First-principles data

The complex formed by beryllium on the gallium site and iron on the gallium site in GaN (most stable configuration of each charge state) was studied in HSE06 hybrid DFT (remark: it may have changed its form; not checked against measurements), where its ΔE_form at ε_vol = +1.5% (hydrostatic), q = +1, EF at VBM equals 80 meV.
The complex formed by silicon on the indium site and a vacant phosphorus site in InP (most stable configuration of each charge state) was studied in HSE06 hybrid DFT (remark: a charge isn't stable at this strain), where its ΔE_form at ε_vol = +1.5% (hydrostatic), q = +1, EF at VBM equals 130 meV and its formation energy shift for q = +1 at EF = EV under +2% in-plane biaxial strain on (001), energetically preferred orientation equals 222 meV.